Computed values

Task: estimate the HSE06 result for IrAsTe [Pmn21, #31].
Answer: computed band gap Eg 0.70 eV